r²SCAN + Landauer transport predicts that P at the (21-31) twin boundary in hcp Ru (interstitial, 1.07 solute atoms per nm²) (remark: this method missed its lab check on pure metals' clean boundaries; may not be converged) has a specific resistance added to the clean boundary's of 0.002 fΩ m², a specific resistance of 0.769 fΩ m², a mean electron reflection probability of 53.9 % and a Landauer conductance per area of 0.7004 ×10¹⁵ S/m². HSE06 on r²SCAN geometries predicts that an In atom (neighbours O at 2.07, 2.22, 2.27, 2.27 and 2.37 Å; H at 1.73 Å; nearest metal Zn at 2.90 Å; 1.73 Å from the defect) at an O vacancy holding one H (charge -1; as H on metal; the missing O was bonded to 3 In and 1 Zn; nearest metals In at 1.7 Å, Zn at 2.0 Å, Zn at 2.2 Å, Zn at 2.7 Å and Zn at 3.0 Å) in amorphous In-Zn mixed oxide with a molar In-to-Zn ratio of 1:3 (remark: such values missed their lab check, which had only other elements; a learned potential made the glass; it may ionize in a larger cell; metals trap two of the electrons, and in HSE06 such forms are almost never as stable as charge +1) has a quadrupole coupling C_Q of ¹¹⁵In of -441 MHz and a field-gradient asymmetry η of 0.07. ωB97X-D3(BJ) predicts that gaseous WOCl4 (name: tetrachlorooxotungsten) has a W-O distance of 1.660 Å, a W-Cl distance (center to ligand) of 2.281 Å, a smallest Cl-W-Cl angle of 87 degrees, a largest Cl-W-Cl angle of 152 degrees and a Cl-W-O angle of 104 degrees. ωB97X-D3(BJ) gives gaseous C2F3Br⁺ (doublet, cation of: bromotrifluoroethylene) a zero-point energy of 0.557 eV, a lowest harmonic wavenumber of 119 cm-1 and a highest harmonic wavenumber of 1655 cm-1. r²SCAN on HSE06 geometries predicts that V_Zn-Li_Zn in B4 ZnO (charge -2, spin 1/2, about C1 symmetry, nucleus: O with 3 Zn at 1.93 to 1.94 Å and 1 Li at 1.96 Å, 2.95 Å from the atom with the most spin) (remark: in a test radical the isotropic part was over 25% off the all-electron value) has an isotropic ¹⁷O hyperfine coupling a of -8.12 MHz and an axial ¹⁷O hyperfine coupling b (A∥ = a + 2b) of -7.35 MHz. r²SCAN+rVV10 predicts that a surface O atom (bonded to Si; accepting an H bond from N, accepting 2 H bonds from O; level with the adsorbate-free surface's top heavy atom) beside reacted HNEt2 (turned into C4H12N (with H from the slab, with no bond to the surface)) on (101) face of alpha-cristobalite SiO2 carrying 4.9 hydroxyls per square nanometre as single silanols (adsorbate coverage of 0.61 per nm²) (remark: other products may be lower) has a bond length O-Si of 1.58 Å, a shortest hydrogen-bond length from H to its acceptor (accepted from O) of 2.12 Å and a hydrogen-bond length from H to its acceptor (accepted from N) of 1.45 Å. r²SCAN+rVV10 gives one CH4 molecule in amorphous Si40C44H60 (SiC:H, [H] = 42 at.%) (static, min.-energy site, 1 cell, d(center–nearest atom) = 2.2 Å in pristine glass, min. contact d(H···H) = 1.89 Å) (remark: the glass is a bond-switching model) a Bader charge of the molecule of 0.00 e, a longest bond length in the molecule of 1.092 Å, a largest displacement of an atom of the glass of 0.27 Å and a strain energy of the glass of 0.07 eV. r²SCAN on HSE06 geometries gives F on O's site next to interstitial H in monoclinic HfO2 [P21/c] (charge +1, spin 1/2, on the O site with 3 Hf at a mean 2.08 Å, about C1 symmetry, nucleus: Hf with 7 O at 2.05 to 2.24 Å, 3.34 Å from the atom with the most spin) (remark: this charge is never the stable one) a net spin on the atom (in its Voronoi cell) of 0.033 electrons. optB88-vdW//rev-vdW-DF2 gives the reaction CHCHCHC* + O* → CCHCHC* + OH* on Ir(111) (remark: the same calculation in rev-vdW-DF2 missed its lab check) an activation barrier from the separately adsorbed reactants of 1.51 eV. HSE06 predicts that an O vacancy in amorphous In-Zn oxide (In:Zn = 2:1) (mean over 7 sites with 3 In around the O site) (remark: a learned potential made the glass; not checked against measurements; the RPA puts such levels lower in energy; leaves out sites that trap nothing; some of its traps are shallow in r2SCAN, and may ionise in a larger cell) has a transition level below conduction band (+2/0) of -0.30 eV and a transition level below conduction band (+2/0, with both charges kept at one site) of -0.22 eV. PBEsol predicts that Hf on Sc's site in L12 Al3Sc [Pm-3m] (remark: not checked against measurements) has an isotropic principal value of the elastic dipole (positive if it expands the crystal) of -0.9 eV. PBE0-D3(BJ)//ωB97X-D3(BJ) gives the gas-phase dissociation GaMe2(iPr) → GaMe(iPr) + CH3 (remark: not checked against measurements) a bond dissociation energy at 0 K of 3.09 eV.